Ta5Mo2 [R-3m], (0001) surface, 6.5 Å film by TM → calculated bandgap 0.00 eV
YScCSe [R3m] by HISS → calculated bandgap 1.08 eV
YIr3 [C2/m], (100) surface, 12.9 Å film by DFT-HSE06 → calculated bandgap 0.00 eV [lab value: bulk YIr3 (R-3m): band gap 0 eV (a metal, no gap)]
silver chloride AgCl [P4₂/mnm], (1 1 0)-oriented surface, slab thickness = 7.5 Å by DFT-HSE06 (remark: doubtful: the cells may differ in a second way, such as a distortion that only some of them made, so their differences needn't come from the stated change) → calculated bandgap 3.32 eV [lab value: bulk AgCl (rock-salt, Fm-3m): band gap 3.2 eV (300 K, indirect)]
Ba3Ge4 [Immm], (100) surface, 10.6 Å film by DFT-PBEsol → calculated bandgap 0.00 eV
AgOF [C2/m], (0 1 0)-oriented surface, slab thickness = 7.2 Å by DFT-HSE06 (remark: doubtful: the cell's symmetry or starting geometry may have kept it from a lower structure) → calculated bandgap 0.74 eV
InBP₂ [P3m1], (112̄0)-oriented surface, slab thickness = 5.4 Å by DFT-HSE06 → calculated bandgap 0.57 eV
Sr4PdAu3 [Pmm2] by N12 → calculated bandgap 0.00 eV
Ag2GeSiS4 [Pmn21] by DFT-r2SCAN → calculated bandgap 2.02 eV
Ca-Ag-Zn compound CaAg₂Zn₂ [I4/mmm], (1 0 0)-oriented surface, slab thickness = 8.2 Å by vdW-DF3-opt1 → calculated bandgap 0.00 eV
Au8AgZn6 [R-3], (0001) surface, 10.6 Å film by DFT-HSE06 → calculated bandgap 0.00 eV
Zr-Ti-Co-Pd compound ZrTiCoPd, film, in (110) orientation,, ~8 Å thick, indexed on the ordered crystal's axes, outermost Co replaced by Ir by DFT-HSE06 → calculated bandgap 0.00 eV